DFT-PBEsol run on Tl2KGaF6 (Fm-3m) finished: volume = 16.9 Å3/atom
DFT-HSE06 run on La2Br4ICl (Amm2), +2.4% shear strain between [010] and [100] finished: theoretical band-gap energy = 3.42 eV
LAK run on Bi2O3 (R-3c) finished: theoretical band-gap energy = 2.75 eV; vs lab value: Bi2O3 (P21/c): band gap = 2.8 eV (approximate)
PBEsol+DMFT run on CrRh2 (P63/mmc), +2% biaxial strain in the (11-20) plane finished: max. long-lived d moment (PM state) = 0.384 μB, largest instantaneous d-shell magnetic moment = 2.130 μB, m*/m_band = 1.301
HISS run on Sr2SbAs5 (Cm) finished: theoretical band-gap energy = 1.04 eV
DFT-PBEsol run on RbMgAgTe2 (I-4m2) finished: formation enthalpy = -0.75 eV atom⁻¹
PET-OMat-S+D3(BJ) (machine-learned potential) run on HfZr2S4Se2 (P-3m1) finished: volume = 22.6 Å3/atom
DFT-HSE06 run on Mg3Cu6AlGa2 (C2/m) finished: near-Fermi-level density of states (DOS, window half-width ≈ 0.4 eV) = 0.208 states/eV per atom, Γ-point frequency of the computational cell's topmost phonon branch = 313.6 1/cm, mixing energy relative to MgCu2Ga and MgCu2Al in the P4/mmm structure = 3.018 meV/atom